DFT results

single-atom Ni on a suspended graphene sheet with a 4O-substituted divacancy rim by RPBE on r²SCAN+rVV10 geometries (remark: the same calculation in r2SCAN+rVV10 missed its lab check) → binding energy at the global-minimum site with respect to the free atom, positive if bound 1.08 eV, most favorable site energy, adatom on the perfect sheet as reference -0.32 eV
isolated manganese atom on a free-standing hexagonal BN monolayer with a single boron vacancy by RPBE on r²SCAN+rVV10 geometries (remark: the same calculation in r2SCAN+rVV10 missed its lab check) → binding energy at the global-minimum site with respect to the free atom, positive if bound 7.68 eV, ETS − E_free atom for penetration through the sheet -6.94 eV, most favorable site energy, adatom on the perfect sheet as reference -7.75 eV, relative energy of the pass-through transition state (zero: adatom on pristine sheet) -7.01 eV
copper (Cu) [Fm-3m], H-N interstitial pair, supercell: 108 sites, separation: 2.70 Å, shared host neighbors: 2, Cu neighbors: 6 for H, 6 for N by RPBE on rescaled r²SCAN geometries (remark: not checked against measurements) → pair binding energy (positive when binding is favorable) -0.022 eV
one Ir atom on free-standing monolayer 1T-PtSe2 with one Se vacancy in the upper face by r²SCAN+rVV10 (remark: this method missed its lab check) → binding energy at the global-minimum site with respect to the free atom, positive if bound 5.72 eV, ΔE at the most stable site vs. bulk Ir 1.87 eV, most favorable site energy, adatom on the perfect sheet as reference -1.89 eV
one V atom on free-standing monolayer h-BN with a six-atom hole (one ring) whose 6 rim atoms each carry one H by HSE06+rVV10 on r²SCAN+rVV10 geometries (remark: the same calculation in r2SCAN+rVV10 missed its lab check) → binding energy at the global-minimum site with respect to the free atom, positive if bound 0.52 eV, ETS − E_free atom for penetration through the sheet 0.08 eV, most favorable site energy, adatom on the perfect sheet as reference 0.03 eV, relative energy of the pass-through transition state (zero: adatom on pristine sheet) 0.63 eV
individual Cs atom on free-standing graphene with a pore-6 defect (six atoms of one ring removed), its 6 edge atoms each decorated with a single H by RPBE on r²SCAN+rVV10 geometries (remark: the same calculation in r2SCAN+rVV10 missed its lab check) → binding energy at the global-minimum site with respect to the free atom, positive if bound 1.07 eV, ETS − E_free atom for penetration through the sheet 2.14 eV, most favorable site energy, adatom on the perfect sheet as reference 0.03 eV, relative energy of the pass-through transition state (zero: adatom on pristine sheet) 3.24 eV
Ir adatom on a free-standing 1T-TiS2 monolayer containing a single top-layer S vacancy by RPBE on r²SCAN+rVV10 geometries (remark: the same calculation in r2SCAN+rVV10 missed its lab check) → binding energy at the global-minimum site with respect to the free atom, positive if bound 5.12 eV, ETS − E_free atom for penetration through the sheet -3.52 eV, most favorable site energy, adatom on the perfect sheet as reference -0.42 eV, relative energy of the pass-through transition state (zero: adatom on pristine sheet) 1.18 eV
Pd single atom on free-standing 1H-phase MoS2 monolayer with one Re dopant occupying one Mo site by RPBE on r²SCAN+rVV10 geometries (remark: the same calculation in r2SCAN+rVV10 missed its lab check) → binding energy at the global-minimum site with respect to the free atom, positive if bound 1.54 eV, ETS − E_free atom for penetration through the sheet 3.52 eV, most favorable site energy, adatom on the perfect sheet as reference -0.02 eV, relative energy of the pass-through transition state (zero: adatom on pristine sheet) 5.04 eV
isolated potassium atom on a free-standing hexagonal BN monolayer with a single boron vacancy by rev-vdW-DF2 on r²SCAN+rVV10 geometries (remark: the same calculation in r2SCAN+rVV10 missed its lab check) → binding energy at the global-minimum site with respect to the free atom, positive if bound 4.18 eV, ETS − E_free atom for penetration through the sheet 1.26 eV, most favorable site energy, adatom on the perfect sheet as reference -3.96 eV, relative energy of the pass-through transition state (zero: adatom on pristine sheet) 1.47 eV
single Al atom on freestanding pristine monolayer 1T-HfS2 by r²SCAN+rVV10 (remark: this method missed its lab check) → binding energy at the global-minimum site with respect to the free atom, positive if bound 2.35 eV, ΔE at the most stable site vs. bulk Al 1.39 eV
aluminum (Al) [Fm-3m], pair of substitutional titanium (replacing aluminum) and interstitial nitrogen atoms, 3.51 Å pair in a 108-site cell, 2 host atoms common to both first shells, N–Al coordination number 4 by PBEsol on rescaled r²SCAN geometries (remark: not checked against measurements; takes r2SCAN's k-mesh correction, which is too large for this functional; the interaction reaches far, so further shells and periodic images may matter) → pair binding energy (positive when binding is favorable) -0.156 eV
single Sr atom on freestanding pristine monolayer 1T-PtSe2 by RPBE on r²SCAN+rVV10 geometries (remark: the same calculation in r2SCAN+rVV10 missed its lab check) → binding energy at the global-minimum site with respect to the free atom, positive if bound 1.71 eV
single Ga atom on freestanding 1H-MoS2 monolayer with one S vacancy in the top S layer by HSE06+rVV10 on r²SCAN+rVV10 geometries (remark: the same calculation in r2SCAN+rVV10 missed its lab check) → binding energy at the global-minimum site with respect to the free atom, positive if bound 2.78 eV, ETS − E_free atom for penetration through the sheet 2.12 eV, most favorable site energy, adatom on the perfect sheet as reference -1.28 eV, relative energy of the pass-through transition state (zero: adatom on pristine sheet) 3.63 eV
one Ni atom on free-standing monolayer 1H-MoS2 with O in place of one S of the upper face by r²SCAN+rVV10 (remark: this method missed its lab check) → binding energy at the global-minimum site with respect to the free atom, positive if bound 3.27 eV, ETS − E_free atom for penetration through the sheet 0.94 eV, ΔE at the most stable site vs. bulk Ni 1.58 eV, transition-state energy for passing through the sheet, relative to bulk Ni 5.78 eV, most favorable site energy, adatom on the perfect sheet as reference 0.01 eV, relative energy of the pass-through transition state (zero: adatom on pristine sheet) 4.21 eV
one Ir atom on suspended single-layer 1H-MoS2 with two adjacent S2 double vacancies, each an empty column by rev-vdW-DF2 on r²SCAN+rVV10 geometries (remark: the same calculation in r2SCAN+rVV10 missed its lab check) → binding energy at the global-minimum site with respect to the free atom, positive if bound 5.97 eV, ETS − E_free atom for penetration through the sheet -5.27 eV, most favorable site energy, adatom on the perfect sheet as reference -2.52 eV, relative energy of the pass-through transition state (zero: adatom on pristine sheet) -1.81 eV
Al adatom on free-standing single-layer 1H-MoS2 with a 21.8° tilt boundary of 5- and 7-fold rings containing S-S bonds by HSE06+rVV10 on r²SCAN+rVV10 geometries (remark: the same calculation in r2SCAN+rVV10 missed its lab check) → binding energy at the global-minimum site with respect to the free atom, positive if bound 4.44 eV, most favorable site energy, adatom on the perfect sheet as reference -2.76 eV